Simulation summary

* CsSrNdBr6 in No. 163: HSE06 hybrid DFT (remark: 4f levels left out) calculated band gap 5.7 eV
* Nb6Zn6N in No. 227: r2SCAN meta-GGA states at the Fermi level 0.37 per eV per atom
* SrSe in R3m: r²SCAN+rVV10 mean electron mass 0.56 electron masses
* gamma-In2Se3: r²SCAN+rVV10 energy above hull 0.0 meV/atom, cohesive energy 3.35 eV/atom, density 5.37 g/cm³ [observed: In2Se3 (P63/mmc): density = 5.67 g/cm³; In2Se3 (phase not stated): cohesive energy = 3.05 eV per atom (heats of formation)]